{"formula": "Cs2Zr5N6", "sg": "P-3", "xc": "r2SCAN+rVV10", "calculated energy band gap [eV]": 0.0}
{"formula": "LiAlSnSiN4", "sg": "#82", "xc": "HSE06", "calculated energy band gap [eV]": 3.7}